compound  space group  case  theory  result
ScIn₃C₃  P6₃/mmc  with the lattice vectors of ScGa₃C₃  PBEsol  lowest ω_opt(Γ) (< 0 if imaginary) -40.45 cm^-1
Y₃FeInS₇  P6₃  -  r2SCAN  lowest ω_opt(Γ) (< 0 if imaginary) 61.43 cm^-1
Nb₅Co  Cmmm  -  PET-OMat-S (machine-learned potential)  lowest ω_opt(Γ) (< 0 if imaginary) 114.1 cm^-1
BaMg2Si2O7  C2/c  +1.5% biaxial strain in the (001) plane  PBEsol  lowest ω_opt(Γ) (< 0 if imaginary) 54.23 cm^-1
MgZrCu  P4/nmm  -  PET-OMat-S (machine-learned potential)  lowest ω_opt(Γ) (< 0 if imaginary) 91.42 cm^-1
Co2Pt2Cu  Imm2  -  PET-OMat-S (machine-learned potential)  lowest ω_opt(Γ) (< 0 if imaginary) 83.44 cm^-1
WNi₅Al₄  P4/mmm  -  PBEsol  lowest ω_opt(Γ) (< 0 if imaginary) 80.60 cm^-1
C4H2N2O4  P21/c  at 3 GPa  SevenNet-0+D3(BJ) (machine-learned potential)  lowest ω_opt(Γ) (< 0 if imaginary) 105.7 cm^-1
MnNiTe2O8  P-3m1  -  PBEsol  lowest ω_opt(Γ) (< 0 if imaginary) 83.66 cm^-1
Hf₂TaVSi₄  Pmm2  -  MACE-MPA-0 (machine-learned potential)  lowest ω_opt(Γ) (< 0 if imaginary) 42.05 cm^-1
C₆H₆BrN  P2₁/m  -  rVV10  lowest ω_opt(Γ) (< 0 if imaginary) 24.07 cm^-1
alpha-sodium monouranate  -  [100]–[010] shear strain: +4.5%  r2SCAN  lowest ω_opt(Γ) (< 0 if imaginary) 57.60 cm^-1; average high-frequency dielectric constant 3.581; n_avg (long-wavelength limit, mean over directions) 1.892